Computed values

compound; case; method; remark; result
CH3N* → CH2N* + H* on the Si-terminated tetragonal MoSi2(112) surface; -; harmonic transition-state theory on optB88-vdW//rev-vdW-DF2; "the same calculation in rev-vdW-DF2 missed its lab check on barriers; the surface itself rearranges; the barrier may be too low, as DFT didn't follow the whole path"; "log10 of the forward rate constant in s⁻¹ (200 °C) -0.6; log10 of the forward rate constant in s⁻¹ (300 °C) 1.8; log10 of the forward rate constant in s⁻¹ (400 °C) 3.4; log10 of the backward rate constant in s⁻¹ (300 °C, per site at unit coverages) 3.2"
diamond cubic elemental silicon; Ga–C complex (Ga_Si–C_i), charge 0, spin 1/2, about C2v symmetry, nucleus: Si with 4 Si at 2.36 to 2.37 Å, 4.95 Å from the atom with the most spin, mean of 4 alike; DFT-HSE06; -; "net spin on the atom (in its Voronoi cell) 0.001 electrons; net s spin on the atom (in its PAW sphere) 0.001 electrons"